| formula | symmetry | system | method | remark | result |
|---|---|---|---|---|---|
| Ti3CoPd2Ge3 | Amm2 | - | MACE-MPA-0 (machine-learned potential) | without LO-TO splitting | highest-frequency Γ mode without LO–TO splitting 264 1/cm |
| Pt3Pd3GeSi2 | P-62m | (0001) biaxial strain, ε = +3.6% | DFT-r2SCAN | - | cell volume per atom 15.0 Å³ per atom |
| Si2CO6 | C2 | - | HSE06@PBE | - | calculated min. direct gap 8.636 eV |
| ordered Cd0.5Zn0.5Te | P3m1 | - | DFT-PBEsol | doubtful | static εr 11.6 |
| SnGeSi2O8 | Cmmm | - | optB88-vdW | - | hole effective mass mh* harmonically averaged over directions 1.463 m0 |
| TiTaNb2Ru4 | Amm2 | P = 4 GPa | DFT-PBEsol | - | cell volume per atom 14.9 Å³ per atom |
| WP | P-6m2 | - | DFT-PBE | - | elastic modulus C13 171.1 GPa; elastic modulus C33 522.4 GPa; elastic modulus C44 178.7 GPa; VRH Poisson's ratio 0.251; speed of sound (longitudinal, polycrystalline) 5.958 km s⁻¹; isotropic aggregate VS 3.433 km s⁻¹ |
| rock-salt VC | Fm-3m | at 20 GPa | GFN1-xTB (tight binding) | without LO-TO splitting | highest-frequency Γ mode without LO–TO splitting 515 1/cm |
| Al4NPAs2 | R3m | - | GFN1-xTB (tight binding) | - | cell volume per atom 19.3 Å³ per atom |
| SnGeSe2 | Pmc21 | -1% uniaxial strain along [100] | DFT-PBE | - | calculated VBM–CBM gap 0.55 eV |
| Ca2TiVO6 | P4/mmm | P = 4.5 GPa | DFT-PBEsol | doubtful | max. atomic spin moment ms 0.284 μ_B |
| ordered Hf0.5Ti0.5Si | Pmc2_1 | [100] axis strained uniaxially by +1.2% | LDA (VWN) | - | mean density of states in a window of roughly ±0.2 eV centred on EF 0.270 states/eV per atom |